Computed values

| Formula | Symmetry | System | Theory | Formation enthalpy [eV per atom] |
|---|---|---|---|---|
| cubic Ag1 Cs2 F6 Ti1 | No. 225 | - | SevenNet-l3i5 (machine-learned potential) | -2.77 |
| monoclinic Mg4 O8 Sn1 Ti1 | No. 10 | - | DFT (PBEsol) | -2.64 |
| Sr2GaTaO6 | P4/mbm | - | SevenNet-l3i5 (machine-learned potential) | -2.74 |
| Ga4SeS3 | P-3m1 | P-3m1 order with 0% unlike pairs | PBE+D3(BJ) | -0.68 |
| Al2 Ge2 S5 | - | nanosheet | PET-MAD-S 1.6 (machine-learned potential) | -0.72 |
| tetragonal Bi1 Nb1 Si1 | No. 129 | - | PET-OMat-S (machine-learned potential) | -0.18 |
| monoclinic In1 Sb3 Se2 Te4 | No. 6 | - | PBE+D3(BJ) | -0.22 |
| PtNi2Fe3 | P3m1 | - | PET-OMat-S (machine-learned potential) | -0.04 |